DFT results

orthorhombic ZrIrP(100) surface (space group Pnma, #62), slab thickness = 16.2 Å | hybrid DFT (HSE06) | E_vac − EF 4.61 eV
Ta4Rh5, (100) film, about 8 Å thick ({110} on the underlying cubic axes), with Ru for the outermost Rh | MS-PBEl | E_vac − EF 3.75 eV
monoclinic V₄W₅(001) surface (space group C2/m, #12), slab thickness = 13.0 Å | DFT (PBEsol) | E_vac − EF 3.66 eV
hexagonal MnPtGe(112̄0) surface (space group P6̄m2, #187), slab thickness = 6.4 Å | DFT (r2SCAN) | E_vac − EF 4.63 eV
monoclinic Ca₂AgGaN(001) surface (space group P2₁/m, #11), slab thickness = 7.4 Å | hybrid DFT (HSE06) | E_vac − EF 2.42 eV
β′-AgCd(110) surface, slab thickness = 14.1 Å | r²SCAN+rVV10 (remark: doubtful: the cells may differ in a second way, such as a distortion that only some of them made, so their differences needn't come from the stated change) | E_vac − EF 4.41 eV
tetragonal ScMnRuSi₂(100) surface (space group I4̄m2, #119), slab thickness = 7.7 Å | hybrid DFT (HSE06) | E_vac − EF 4.32 eV
trigonal Pt₂NiCu₉(0001) surface (space group P3̄m1, #164), slab thickness = 18.8 Å | hybrid DFT (HSE06) | E_vac − EF 4.84 eV
tetragonal Y₂NiZn(110) surface (space group P4/mmm, #123), slab thickness = 4.8 Å | DFT (PBEsol) | E_vac − EF 3.21 eV
cubic WPt₁₂(001) surface (space group Im3̄, #204), slab thickness = 7.4 Å | GAM | E_vac − EF 5.34 eV
TaSn, (001) film, about 11 Å thick | hybrid DFT (HSE06) | E_vac − EF 4.05 eV
hexagonal V₄AuSiC₂(112̄0) surface (space group P6̄m2, #187), slab thickness = 5.8 Å | DFT (PBEsol) | E_vac − EF 4.12 eV
monoclinic Ni₃Te₂Se₄(110) surface (space group C2/m, #12), slab thickness = 7.2 Å | hybrid DFT (HSE06) | E_vac − EF 5.43 eV
Sc2Pt5Zn (space group Pbam), (100) surface, 13.9 Å film | DFT (r2SCAN) | E_vac − EF 4.01 eV
tetragonal yttrium nickel borocarbide(100) surface (space group I4/mmm, #139), slab thickness = 3.5 Å | DFT (r2SCAN) | E_vac − EF 4.28 eV
trigonal PdAg₅Sn₂(112̄0) surface (space group P3m1, #156), slab thickness = 7.7 Å | DFT (PBEsol) | E_vac − EF 4.28 eV
cubic Sc₂Rh₆B(111) surface (space group Fm3̄m, #225), slab thickness = 9.1 Å | r²SCAN+SOC | E_vac − EF 4.58 eV
tetragonal TiNbCN(110) surface (space group I4₁md, #109), slab thickness = 7.7 Å | hybrid DFT (HSE06) | E_vac − EF 3.44 eV
AlSnS2 (space group I4/mcm), (100) surface, 3.9 Å film | hybrid DFT (HSE06) | E_vac − EF 4.98 eV
tetragonal MgTi₂Pt₂(100) surface (space group P4/mbm, #127), slab thickness = 3.8 Å | optB88-vdW | E_vac − EF 4.25 eV
tetragonal AuCuIn₄(101) surface (space group P4/mmm, #123), slab thickness = 3.7 Å | r²SCAN+D4 (remark: doubtful) | E_vac − EF 3.97 eV
tetragonal Hf₄RhIn(110) surface (space group P4/mmm, #123), slab thickness = 4.6 Å | DFT (r2SCAN) | E_vac − EF 3.98 eV
WMn2Ga (space group P4/mmm), (110) surface, 8.4 Å film | DFT (PBEsol) | E_vac − EF 4.83 eV
AuAg (space group Imma), (001) surface, 10.1 Å film | DFT (r2SCAN) (remark: doubtful) | E_vac − EF 4.56 eV
orthorhombic CaLaSi₂(001) surface (space group Cmcm, #63), slab thickness = 9.8 Å | DFT (PBEsol) | E_vac − EF 3.86 eV
cubic Ca₂PtPd(110) surface (space group Fm3̄m, #225), slab thickness = 7.3 Å | BEEF-vdW | E_vac − EF 3.54 eV
Zr3GeO (space group Cmcm), (100) surface, 5.3 Å film | DFT (PBEsol) | E_vac − EF 3.36 eV
trigonal NdAl₂Ge₂(112̄0) surface (space group P3̄m1, #164), slab thickness = 6.3 Å | DFT (PBEsol) | E_vac − EF 3.89 eV
orthorhombic Zr₃PtN(110) surface (space group Cmcm, #63), slab thickness = 9.6 Å | hybrid DFT (HSE06) | E_vac − EF 3.21 eV
monoclinic SnMoSe₄ (space group Cm, #8), 2D sheet, 4-layer stack | r²SCAN+rVV10 | E_vac − EF 5.60 eV
orthorhombic HfIn₂(010) surface (space group Cmmm, #65), slab thickness = 20.2 Å | hybrid DFT (HSE06) | E_vac − EF 3.88 eV
orthorhombic InGa₂N₂As(010) surface (space group Imm2, #44), slab thickness = 7.3 Å | DFT (r2SCAN) | E_vac − EF 3.75 eV